Calculated properties

Calculations on the (102) surface plane of ZrSeS2 (P21/m, #11) (outermost layer a half layer of S, subsurface a half layer of S, Zr, a half layer of S, Se, Se, a half layer of S and Zr, from the bulk band edges) with HSE06 yield an electron affinity of 4.3 eV. Calculations on the (100) surface plane of BaAg2Te2 (Pnma, #62) (outermost layer Ba, subsurface Te, from the bulk band edges) with HSE06 yield an electron affinity of 2.4 eV. Calculations on the (01-12) surface plane of LuCuO2 (R-3m, #166) (outermost layer O, subsurface LuCu, from the bulk band edges) with r²SCAN yield an electron affinity of 2.1 eV. Calculations on the (100) surface plane of orthorhombic perovskite yttrium indium oxide (outermost layer 2 O, subsurface YO, from the bulk band edges) with HSE06 yield an electron affinity of 2.5 eV. Calculations on the (100) surface plane of Mn2Sn3O8 (C2/m, #12) (outermost layer Mn, subsurface 2 O, from the bulk band edges) with HSE06 yield an electron affinity of 3.6 eV. Calculations on the (112) surface plane of Sc2ZrMoO8 (Cmmm, #65) (outermost layer O, subsurface 3 O, from the bulk band edges) with HSE06 yield an electron affinity of 5.0 eV. With HSE06, we obtain for the (110) surface plane of Ta2MoO6 (C2/m, #12) (outermost layer O, subsurface O and Ta, from the bulk band edges) an electron affinity of 3.9 eV. With r2SCAN+rVV10, we obtain for the (101) surface plane of Ba2MnS3 (Pnma, #62) (outermost layer Mn, subsurface 2 S, from the bulk band edges) an electron affinity of 2.9 eV. With r²SCAN, we obtain for the (111) surface plane of barium carbide (C2/c, #15) (outermost layer C, subsurface Ba, from the bulk band edges) an electron affinity of 2.5 eV. Calculations on the (110) surface plane of Cu3In3SiSe8 (P-4, #81) (outermost layer 2 Se, subsurface CuInSi, from the bulk band edges) with r2SCAN+rVV10 yield an electron affinity of 4.6 eV. With HSE06, we obtain for the (0001) surface plane of Sr3(BO3)P (P63/mmc, #194) (outermost layer a half layer of P, subsurface Sr, from the bulk band edges) an electron affinity of 2.8 eV. Calculations on the (0001) surface of SmSI (R-3m) (ending in I over Sm, from the bulk band edges) with r2SCAN+rVV10 (remark: 4f levels left out) yield an electron affinity of 3.7 eV.